Simulation summary

DFT-HSE06 run on MgLaAg2Al (I-4m2, #119), using the MgLaCu2Al cell parameters (remark: without LO-TO splitting) finished: top zone-centre optical mode = 314 1/cm